DFT results

Q: What does AM05 give for hcp Al (P6_3/mmc) (at 5 GPa) (remark: doubtful: it includes the strain energy of another functional's geometry)?
A: The enthalpy difference with respect to bcc is -74.52 meV atom⁻¹.

Q: What does r2SCAN+D3(BJ) give for rhombohedral Ar (R-3m) (at 2 GPa)?
A: The enthalpy difference with respect to bcc is -11.68 meV atom⁻¹.